{"compound": "SiH + Cl⁺ dissociation channel of isolated SiHCl⁺", "method": "ωB97M-V//ωB97X-D3(BJ)", "remark": "not checked against measurements", "D(0 K) [eV]": 8.36}
{"compound": "gas-phase dissociation Y(OMe)3⁺ → Y(OMe)2⁺ + OCH3", "method": "ωB97M-V//ωB97X-D3(BJ)", "remark": "not checked against measurements", "D(0 K) [eV]": 1.44}
{"compound": "gas-phase decomposition of the SiH2(NiPr2)⁻ anion to NiPr2⁻ and neutral SiH2", "method": "ωB97M-V//ωB97X-D3(BJ)", "remark": "not checked against measurements", "D(0 K) [eV]": 3.24}
{"compound": "gas-phase dissociation ZrEt⁻ → Zr + C2H5⁻", "method": "ωB97M-V//ωB97X-D3(BJ)", "remark": "not checked against measurements; an atom's spin-orbit lowering may be too small", "D(0 K) [eV]": 3.19}
{"compound": "O⁻ + SnCl dissociation channel of isolated SnOCl⁻", "method": "ωB97M-V//ωB97X-D3(BJ)", "remark": "not checked against measurements", "D(0 K) [eV]": 5.07}
{"compound": "O⁻ + Ta(O)H dissociation channel of isolated TaO2H⁻", "method": "ωB97M-V//ωB97X-D3(BJ)", "remark": "not checked against measurements; a ground state's spin is unsure", "D(0 K) [eV]": 7.91}
{"compound": "dissociation of GaBr⁻ into Ga⁻ and Br in the gas phase", "method": "ωB97M-V//ωB97X-D3(BJ)", "remark": "not checked against measurements; an atom's spin-orbit lowering may be too small", "D(0 K) [eV]": 4.19}
{"compound": "gas-phase dissociation AlCl2(OtBu)⁺ → AlCl2⁺ + OtBu", "method": "ωB97M-V//ωB97X-D3(BJ)", "remark": "not checked against measurements", "D(0 K) [eV]": 3.08}
{"compound": "the gas-phase dissociation GeCl2(CO)⁺ → GeCl2 + CO⁺", "method": "ωB97M-V//ωB97X-D3(BJ)", "remark": "not checked against measurements", "D(0 K) [eV]": 4.77}
{"compound": "gas-phase dissociation PCl2(OSiMe3)⁻ → PCl(OSiMe3)⁻ + Cl", "method": "ωB97M-V//ωB97X-D3(BJ)", "remark": "not checked against measurements", "D(0 K) [eV]": 3.43}
{"compound": "Cl⁻ + TiCl2(OCH2CF3) dissociation channel of isolated TiCl3(OCH2CF3)⁻", "method": "ωB97M-V//ωB97X-D3(BJ)", "remark": "not checked against measurements", "D(0 K) [eV]": 2.99}
{"compound": "gas-phase dissociation C6F14⁻ (much stretched) → CF3CF2CFCF2CF2CF3 + F⁻", "system": "parent molecule: perfluorohexane", "method": "ωB97M-V//ωB97X-D3(BJ)", "remark": "not checked against measurements", "D(0 K) [eV]": 1.60}
{"compound": "gas-phase dissociation Ta(NtBu)(NMe2)3⁺ → Ta(NMe2)3⁺ + NtBu", "method": "ωB97M-V//ωB97X-D3(BJ)", "remark": "not checked against measurements", "D(0 K) [eV]": 4.03}
{"compound": "gas-phase dissociation Mo(MeCp)(CO)2(NO)⁻ → Mo(CO)2(NO) + MeCp⁻", "method": "ωB97M-V//ωB97X-D3(BJ)", "remark": "not checked against measurements; the double hybrid and the other functionals disagree", "D(0 K) [eV]": 4.30}
{"compound": "Ge + Cl⁻ dissociation channel of gas-phase GeCl⁻", "method": "ωB97M-V//ωB97X-D3(BJ)", "remark": "not checked against measurements; an atom's spin-orbit lowering may be too small", "D(0 K) [eV]": 1.71}
{"compound": "gas-phase fragmentation of precursor ion SiCl(OH)⁺ to product ion SiCl⁺ and neutral OH", "method": "ωB97M-V//ωB97X-D3(BJ)", "remark": "not checked against measurements", "D(0 K) [eV]": 3.05}